Calculated properties

CsAgF6 [R-3] by r2SCAN -> formation energy -1.53 eV/atom
V3IrN [Pm-3m] by HSE06 (remark: doubtful: it includes the strain energy of another functional's geometry) -> formation energy -0.83 eV/atom
Sc2ZnGeO5 [P3m1] by rev-vdW-DF2 -> formation energy -2.48 eV/atom
Rb2Hg3Ti2S8 [P-1] by PBEsol -> formation energy -0.87 eV/atom